Calculated properties

crystal  system  theory  remark  result
wurtzite CdS (P6₃mc) with an I-for-S substitution of 6.25%, 1.2×10²¹ per cm³  without spin-orbit coupling, r2SCAN+rVV10 cell size and shape kept as before doping, periodically spaced neutral dopants  LAK on r²SCAN geometries  the same calculation in HSE06 missed its lab check  optical effective mass along c (undoped host with as many electrons in rigid bands) 0.490 m_e; optical effective mass perpendicular to c (undoped host with as many electrons in rigid bands) 0.518 m_e
GaAlAs2 (space group P-4m2) with 12.5% of the Al atoms replaced by Be (1.4×10²¹ cm⁻³)  neutral dopants arranged periodically in an ordered alloy, fixed undoped r2SCAN cell, without spin-orbit interaction  DFT-r2SCAN  the same calculation in HSE06 missed its lab check  optical effective mass along c (undoped host with as many holes in rigid bands) 0.510 m_e; optical effective mass perpendicular to c (undoped host with as many holes in rigid bands) 0.510 m_e
InGaZnO4 (space group R3m) doped with 1.4×10²¹ cm⁻³ Ta on 11.1% of the Ga sites  non-SOC calculation, crystal with distinct Ga and Zn layers, ordered array of charge-neutral dopants, local symmetry C_s, undoped lattice constants from r2SCAN  HSE06 on r²SCAN geometries  this method missed its lab check; another form is close in energy, and other methods may prefer it  optical effective mass along c (undoped host with as many electrons in rigid bands) 1.05 m_e; optical effective mass perpendicular to c (undoped host with as many electrons in rigid bands) 0.514 m_e
W_Sn-doped Zn2SnO4 (P4122) at 25% site fraction, 3.1×10²¹ W/cm³  without spin-orbit coupling, periodic arrangement of neutral dopant atoms, undoped bulk r2SCAN cell dimensions  LAK on r²SCAN geometries  the same calculation in HSE06 missed its lab check; dopant states pin the Fermi level, so the carrier count is an estimate  optical effective mass along c (undoped host with as many electrons in rigid bands) 0.288 m_e; optical effective mass perpendicular to c (undoped host with as many electrons in rigid bands) 0.285 m_e
heavily germanium-doped ZnO (P63mc, 2.78% of the zinc replaced, 1.2×10²¹ dopant atoms/cm³)  neutral dopants in a periodic supercell, lattice constants fixed at the undoped r2SCAN values, 3m site symmetry, without SOC  HSE06 on r²SCAN geometries  this method missed its lab check; another form is close in energy, and other methods may prefer it  optical effective mass along c (undoped host with as many electrons in rigid bands) 0.520 m_e; optical effective mass perpendicular to c (undoped host with as many electrons in rigid bands) 0.540 m_e
Ce_Zn-doped Zn2SnO4 (P4122) at 12.5% site fraction, 3.1×10²¹ Ce/cm³  periodic supercell, dopant charge state q = 0, site next to 4 O, undoped r2SCAN cell parameters, SOC not included  TASK on r²SCAN geometries  the same calculation in HSE06 missed its lab check  optical effective mass along c (undoped host with as many electrons in rigid bands) 0.599 m_e; optical effective mass perpendicular to c (undoped host with as many electrons in rigid bands) 0.630 m_e
InGaZnO4 (space group R3m) doped with 1.4×10²¹ cm⁻³ La on 11.1% of the Zn sites  crystal with separate Ga and Zn layers, neutral dopants in a periodic supercell, undoped r2SCAN lattice parameters, without SOC  TASK on r²SCAN geometries  the same calculation in HSE06 missed its lab check  optical effective mass along c (undoped host with as many electrons in rigid bands) 0.557 m_e; optical effective mass perpendicular to c (undoped host with as many electrons in rigid bands) 0.444 m_e
2H-MoS2 (P63/mmc) with Cl on 6.25% of the S sites (2.3×10²¹ cm⁻³)  bulk layered crystal, periodic array of neutral dopants, at the undoped r2SCAN+rVV10 lattice, site symmetry 3m, no spin-orbit coupling  HSE06 on r²SCAN+rVV10 geometries  this method missed its lab check; another form is close in energy, and other methods may prefer it  optical effective mass along c (undoped host with as many electrons in rigid bands) 1.24 m_e; optical effective mass perpendicular to c (undoped host with as many electrons in rigid bands) 0.636 m_e
GaAlAs2 (space group P-4m2) in which S replaces 3.12% of the As atoms (6.8×10²⁰ cm⁻³)  neutral dopants arranged periodically in an ordered alloy, fixed undoped r2SCAN cell, without spin-orbit interaction  HSE06 on r²SCAN geometries  this method missed its lab check  optical effective mass along c (undoped host with as many electrons in rigid bands) 0.368 m_e; optical effective mass perpendicular to c (undoped host with as many electrons in rigid bands) 0.307 m_e
InN in the P63mc structure containing 4.5×10²⁰ tin impurities per cubic centimeter on 1.39% of the indium lattice positions  without spin-orbit coupling, periodic arrangement of neutral dopant atoms, undoped bulk r2SCAN cell dimensions  TASK on r²SCAN geometries  the same calculation in HSE06 missed its lab check  optical effective mass along c (undoped host with as many electrons in rigid bands) 0.288 m_e; optical effective mass perpendicular to c (undoped host with as many electrons in rigid bands) 0.318 m_e
Si3Ge (space group P-4m2) in which In replaces 3.12% of the Ge atoms (3.8×10²⁰ cm⁻³)  neutral dopants arranged periodically in an ordered alloy, fixed undoped r2SCAN cell, without spin-orbit interaction  DFT-r2SCAN  the same calculation in HSE06 missed its lab check  optical effective mass along c (undoped host with as many holes in rigid bands) 0.322 m_e; optical effective mass perpendicular to c (undoped host with as many holes in rigid bands) 0.325 m_e
ZnO in the P63mc structure containing 5.9×10²⁰ titanium impurities per cubic centimeter on 1.39% of the zinc lattice positions  without spin-orbit coupling, periodic arrangement of neutral dopant atoms, undoped bulk r2SCAN cell dimensions  TASK on r²SCAN geometries  the same calculation in HSE06 missed its lab check  optical effective mass along c (undoped host with as many electrons in rigid bands) 0.447 m_e; optical effective mass perpendicular to c (undoped host with as many electrons in rigid bands) 0.467 m_e
F_O-doped rutile-type GeO2 (P42/mnm) at 2.08% O-site occupancy (1.5×10^21 cm^-3)  without spin-orbit coupling, periodic arrangement of neutral dopant atoms, undoped bulk r2SCAN cell dimensions  TASK on r²SCAN geometries  the same calculation in HSE06 missed its lab check  optical effective mass along c (undoped host with as many electrons in rigid bands) 0.444 m_e; optical effective mass perpendicular to c (undoped host with as many electrons in rigid bands) 0.533 m_e
GaAlAs2 (P-4m2) with Mg on 6.25% of the Al sites (6.8×10²⁰ cm⁻³)  ordered alloy, periodic array of neutral dopants, at the undoped r2SCAN lattice, no spin-orbit coupling  DFT-r2SCAN  the same calculation in HSE06 missed its lab check  optical effective mass along c (undoped host with as many holes in rigid bands) 0.482 m_e; optical effective mass perpendicular to c (undoped host with as many holes in rigid bands) 0.485 m_e
InAlP2 (P-4m2) with Cd on 12.5% of the In sites (1.4×10²¹ cm⁻³)  ordered alloy, periodic array of neutral dopants, at the undoped r2SCAN lattice, no spin-orbit coupling  DFT-r2SCAN  the same calculation in HSE06 missed its lab check  optical effective mass along c (undoped host with as many holes in rigid bands) 0.723 m_e; optical effective mass perpendicular to c (undoped host with as many holes in rigid bands) 0.680 m_e